[HSE06 + spin-orbit coupling] trigonal Sr3P6O6N8 [P-3], electron carriers: Seebeck coefficient S at T = 300 K and doping concentration 1e+18 cm⁻³ = -441 μV K⁻¹, Seebeck coefficient S at T = 300 K and doping concentration 1e+19 cm⁻³ = -248 μV K⁻¹, Seebeck coefficient S at T = 300 K and doping concentration 1e+20 cm⁻³ = -92 μV K⁻¹, Seebeck coefficient S at T = 300 K and doping concentration 1e+21 cm⁻³ = -53 μV K⁻¹
[r2SCAN + spin-orbit coupling] tetragonal Hg4Te3S [P-4m2], p-type transport (remark: The undoped crystal's own electrons and holes change the coefficient by 10 μV/K or more up to 10¹⁹ per cm³ at 300 K, up to 10²⁰ at 600 K and up to 10²⁰ at 900 K, and the second set's often at heavier doping and lower temperature too. Those values, of which some even have their sign reversed, hang on the gap, and on giving electrons and holes the same relaxation time. r2SCAN usually makes a gap too narrow. HSE06 gives these bands a gap of 0.02 eV): Seebeck coefficient S at T = 300 K and doping concentration 1e+18 cm⁻³ = -25 μV K⁻¹, Seebeck coefficient S at T = 300 K and doping concentration 1e+19 cm⁻³ = 142 μV K⁻¹, Seebeck coefficient S at T = 300 K and doping concentration 1e+20 cm⁻³ = 95 μV K⁻¹, Seebeck coefficient S at T = 300 K and doping concentration 1e+21 cm⁻³ = 25 μV K⁻¹
[r2SCAN + spin-orbit coupling] Cs3ReO5 [Cmcm], electrons: Seebeck coefficient S at T = 300 K and doping concentration 1e+18 cm⁻³ = -633 μV K⁻¹, Seebeck coefficient S at T = 300 K and doping concentration 1e+19 cm⁻³ = -436 μV K⁻¹, Seebeck coefficient S at T = 300 K and doping concentration 1e+20 cm⁻³ = -245 μV K⁻¹, Seebeck coefficient S at T = 300 K and doping concentration 1e+21 cm⁻³ = -77 μV K⁻¹
[r2SCAN + spin-orbit coupling] tetragonal CuBe2GaS4 [I-42m], electron carriers: Seebeck coefficient S at T = 300 K and doping concentration 1e+18 cm⁻³ = -429 μV K⁻¹, Seebeck coefficient S at T = 300 K and doping concentration 1e+19 cm⁻³ = -241 μV K⁻¹, Seebeck coefficient S at T = 300 K and doping concentration 1e+20 cm⁻³ = -111 μV K⁻¹, Seebeck coefficient S at T = 300 K and doping concentration 1e+21 cm⁻³ = -50 μV K⁻¹
[r2SCAN + spin-orbit coupling] Cd2Sn2AsP3 [C2], electrons (remark: The undoped crystal's own electrons and holes change the coefficient by 10 μV/K or more up to 10¹⁸ per cm³ at 900 K, and the second set's often at heavier doping and lower temperature too. Those values hang on the gap, and on giving electrons and holes the same relaxation time. r2SCAN usually makes a gap too narrow. HSE06 gives these bands a gap of 0.99 eV): Seebeck coefficient S at T = 300 K and doping concentration 1e+18 cm⁻³ = -153 μV K⁻¹, Seebeck coefficient S at T = 300 K and doping concentration 1e+19 cm⁻³ = -49 μV K⁻¹
[HSE06 + spin-orbit coupling] tetragonal Pd3PtS4 [P4_2/m], electron carriers: Seebeck coefficient S at T = 300 K and doping concentration 1e+18 cm⁻³ = -441 μV K⁻¹, Seebeck coefficient S at T = 300 K and doping concentration 1e+19 cm⁻³ = -247 μV K⁻¹, Seebeck coefficient S at T = 300 K and doping concentration 1e+20 cm⁻³ = -84 μV K⁻¹, Seebeck coefficient S at T = 300 K and doping concentration 1e+21 cm⁻³ = -46 μV K⁻¹
[HSE06 + spin-orbit coupling] Ba2TeSe5 [Cm], holes: Seebeck coefficient S at T = 300 K and doping concentration 1e+18 cm⁻³ = 482 μV K⁻¹, Seebeck coefficient S at T = 300 K and doping concentration 1e+19 cm⁻³ = 291 μV K⁻¹, Seebeck coefficient S at T = 300 K and doping concentration 1e+20 cm⁻³ = 134 μV K⁻¹, Seebeck coefficient S at T = 300 K and doping concentration 1e+21 cm⁻³ = 41 μV K⁻¹
[r2SCAN + spin-orbit coupling] β-potassium sulfate, p-type transport (remark: The holes are so heavy that they may hop rather than move in bands, which the calculation assumes): Seebeck coefficient S at T = 300 K and doping concentration 1e+18 cm⁻³ = 740 μV K⁻¹, Seebeck coefficient S at T = 300 K and doping concentration 1e+19 cm⁻³ = 542 μV K⁻¹, Seebeck coefficient S at T = 300 K and doping concentration 1e+20 cm⁻³ = 346 μV K⁻¹, Seebeck coefficient S at T = 300 K and doping concentration 1e+21 cm⁻³ = 172 μV K⁻¹
[r2SCAN + spin-orbit coupling] orthorhombic BaPdS2 [Cmcm], p-type transport (remark: The undoped crystal's own electrons and holes change the coefficient by 10 μV/K or more up to 10¹⁸ per cm³ at 300 K, up to 10¹⁹ at 600 K and up to 10²⁰ at 900 K, and the second set's often at heavier doping and lower temperature too. Those values, of which some even have their sign reversed, hang on the gap, and on giving electrons and holes the same relaxation time. r2SCAN usually makes a gap too narrow. HSE06 gives these bands a gap of 1.19 eV): Seebeck coefficient S at T = 300 K and doping concentration 1e+18 cm⁻³ = 619 μV K⁻¹, Seebeck coefficient S at T = 300 K and doping concentration 1e+19 cm⁻³ = 453 μV K⁻¹, Seebeck coefficient S at T = 300 K and doping concentration 1e+20 cm⁻³ = 258 μV K⁻¹, Seebeck coefficient S at T = 300 K and doping concentration 1e+21 cm⁻³ = 83 μV K⁻¹
[HSE06 + spin-orbit coupling] tetragonal Sr3Sc2O6 [I4/mmm], electron carriers: Seebeck coefficient S at T = 300 K and doping concentration 1e+18 cm⁻³ = -560 μV K⁻¹, Seebeck coefficient S at T = 300 K and doping concentration 1e+19 cm⁻³ = -362 μV K⁻¹, Seebeck coefficient S at T = 300 K and doping concentration 1e+20 cm⁻³ = -165 μV K⁻¹, Seebeck coefficient S at T = 300 K and doping concentration 1e+21 cm⁻³ = -25 μV K⁻¹
[r2SCAN + spin-orbit coupling] orthorhombic CuP4N7 [Pmn2_1], electron carriers: Seebeck coefficient S at T = 300 K and doping concentration 1e+18 cm⁻³ = -675 μV K⁻¹, Seebeck coefficient S at T = 300 K and doping concentration 1e+19 cm⁻³ = -477 μV K⁻¹, Seebeck coefficient S at T = 300 K and doping concentration 1e+20 cm⁻³ = -284 μV K⁻¹, Seebeck coefficient S at T = 300 K and doping concentration 1e+21 cm⁻³ = -116 μV K⁻¹
[HSE06 + spin-orbit coupling] cubic Mg6Bi2PN [Fm-3m], electron carriers: Seebeck coefficient S at T = 300 K and doping concentration 1e+18 cm⁻³ = -340 μV K⁻¹, Seebeck coefficient S at T = 300 K and doping concentration 1e+19 cm⁻³ = -205 μV K⁻¹, Seebeck coefficient S at T = 300 K and doping concentration 1e+20 cm⁻³ = -76 μV K⁻¹